First-principles data

We ran PBEsol ΔSCF on r2SCAN geometries on a Hf atom (bonded to 3 O at 2.03 to 2.10 Å, 2 W at 3.12 to 3.29 Å and 1 Hf at 3.39 Å; 2.3 Å from the defect's centre; 2.1 Å into the orthorhombic Hf0.5Zr0.5O2 from the electrode's outer plane that the polarization points towards) at an O vacancy (4.1 Å into the orthorhombic Hf0.5Zr0.5O2 from the electrode's outer plane that the polarization points towards) in a stack of orthorhombic Hf0.5Zr0.5O2 between W(001) electrodes (remark: atoms' shifts narrowly missed their lab check; one small model of the interface; the oxide's binding energies are probably too high) and found that its difference of the Hf 4f binding energy from that of gaseous HfF4 (the solid's counted from the Fermi level, and the gas's from the vacuum level) is -9.54 eV.